compound	case	method	electronic DOS in a window of about ±0.2 eV centered on the Fermi energy [states/eV per atom]	spin polarisation near the Fermi level [%]	maximum spin magnetic moment on a single atom [μ_B]
Hf2CoNi6	(001) film, about 12 Å thick (on the ordered crystal's own axes), with Pd for the outermost Ni	hybrid DFT (HSE06)	0.358	-15.15	1.890